DFT results

Formula & Symmetry & Functional & Remark & Energy relative to the composition-weighted average of HfSSe and HfSTe in their C2/m forms [meV/atom] \\
\hline
ordered HfSTe0.75Se0.25 & P1 & r2SCAN+D3(BJ) & - & 4.627 \\
ordered HfSTe0.25Se0.75 & P1 & LDA & doubtful: it includes the strain energy of another functional's geometry & 5.510 \\